Crystal & Space group & System & Method & V/N [Å3/atom] \\
\hline
BaLaNO & R3m, #160 & -0.8% biaxial strain in the (0001) plane & PBEsol & 19.2 \\